Simulation summary

DFT (r2SCAN) predicts that a Cd_In center (6-fold site) in SrIn5 (space group F-43m) (site fraction 1/20) (remark: doubtful: the k-mesh, or the interpolation on it, may be too coarse) has a mean distance from the doped site to its 6 nearest neighbours of 3.012 Å.
DFT (r2SCAN) gives a Mo_Ag center (site 2 of 2) in Ag3PSe4 (space group Pmn21) (site fraction 1/12) a mean distance from the doped site to its 6 nearest neighbours of 2.768 Å and a change in volume per atom of 3.291 %.
DFT (r2SCAN) predicts that a Pb_V center in paramontroseite vanadium dioxide (12.5% Pb substitution) has a mean distance from the doped site to its 6 nearest neighbours of 2.510 Å and a change in volume per atom of 17.61 %.
DFT (PBEsol) gives W substituting for Sb in Y6Sb2As3Te (space group P-1) (1 in 6) (remark: doubtful: the result may have an error that comes from the set-up or the analysis) a mean distance from the doped site to its 6 nearest neighbours of 2.961 Å.
DFT (r2SCAN) gives Ir substituting for W in WO3 (space group Pm-3m) (1 in 8) (remark: doubtful) a mean distance from the doped site to its 6 nearest neighbours of 1.892 Å.
r²SCAN+rVV10 predicts that a Fe_Nb center in NbMoSe2Te2 (space group P-6m2) (site fraction 1/4) (remark: doubtful: a missing or small moment may come from starting with too little spin, or none) has a mean distance from the doped site to its 6 nearest neighbours of 2.484 Å and a change in volume per atom of -1.636 %.
hybrid DFT (HSE06) gives Ti substituting for Rh in Rb3RhF6 (space group P-1) (1 in 4) a mean distance from the doped site to its 6 nearest neighbours of 1.872 Å and a change in volume per atom of 0.591 %.
hybrid DFT (HSE06) predicts that an Ag_Li center in cation-ordered rock-salt lithium orthoniobate (site fraction 1/12) has a mean distance from the doped site to its 6 nearest neighbours of 2.400 Å and a change in volume per atom of 6.635 %.
DFT (PBEsol) gives Mg substituting for Tl in TlSnBr3 (space group R3c) (1 in 6) a mean distance from the doped site to its 6 nearest neighbours of 2.712 Å and a change in volume per atom of -2.747 %.
hybrid DFT (HSE06) gives a Pt_Bi center in rhombohedral BiAlO3 (site fraction 1/8) (remark: doubtful: the result may have an error that comes from the set-up or the analysis) a mean distance from the doped site to its 6 nearest neighbours of 2.211 Å.
DFT (r2SCAN) gives a Cl_Se center in Y2PdSe (space group R-3m) (site fraction 1/7) (remark: doubtful: the cells may differ in a second way, such as a distortion that only some of them made, so their differences needn't come from the stated change) a mean distance from the doped site to its 6 nearest neighbours of 3.123 Å.
DFT (r2SCAN) gives a Ge_C center (next to 3 Hf and 3 V) in Hf2VC3 (space group P-3m1) (site fraction 1/12) (remark: doubtful: a label or description may not fit the structure that was computed) a mean distance from the doped site to its 6 nearest neighbours of 2.506 Å.
DFT (PBEsol) predicts that a Ga_Ge center in GeBiTe3 (space group P-1) (site fraction 1/6) (remark: doubtful: the cells may differ in a second way, such as a distortion that only some of them made, so their differences needn't come from the stated change) has a mean distance from the doped site to its 6 nearest neighbours of 3.006 Å.
hybrid DFT (HSE06) gives a Pd_Ca center (site 1 of 2) in calcium orthovanadate (space group C2/m) (site fraction 1/12) (remark: doubtful: the cell's symmetry or starting geometry may have kept it from a lower structure) a mean distance from the doped site to its 6 nearest neighbours of 2.287 Å.
DFT (r2SCAN) predicts that a P_N center in sodium nitride (space group Pm-3m) (site fraction 1/8) has a mean distance from the doped site to its 6 nearest neighbours of 2.668 Å and a change in volume per atom of -2.412 %.
DFT (r2SCAN) gives an In_Mo center (site 1 of 3) in V3Mo5N8 (space group P-6m2) (20% In substitution) a mean distance from the doped site to its 6 nearest neighbours of 2.662 Å and a change in volume per atom of 7.772 %.